First-principles data

Within DFT (PBEsol), [12̄10] symmetric tilt grain boundary with (303̄4) boundary plane in hcp Zr (remark: not checked against measurements; may depend on the cell's size) is found to have an ideal work of separation of 3.09 J/m².
the D513 Ni2Al3(11-20) / 7.4 F atoms per nm² / D513 Ni2Al3(11-20) junction (stacking from bottom to top, close-packed rows parallel) was studied in r2SCAN meta-GGA (remark: this method missed its lab check; an idealized interface; a lower structure may exist), where its W_sep,min equals 2.00 J/m².